First-principles data

Q: What does r2SCAN+rVV10 give for the reaction [C4H11O3Si]* + HfCl4 → Cl* + [C4H11O3Si]HfCl3* at a full inhibitor layer of butyltrihydroxysilane (bound by Si(nBu)(OH)3 → SiC4H11O3* + ½ H2; 5.1 per nm²), less one molecule per cell, on pristine Ru(0001) (1.57 nm² cell) (remark: the reference layer relaxed to a lower form)?
A: The Bader atomic charge of the Ru atom taking part in the reaction, at the transition state is 0.02 e, the Bader atomic charge of the O atom taking part in the reaction, at the transition state is -1.57 e, the Bader atomic charge of the Hf atom taking part in the reaction, at the transition state is 2.50 e and the Bader atomic charge of the Cl atom taking part in the reaction, at the transition state is -0.64 e.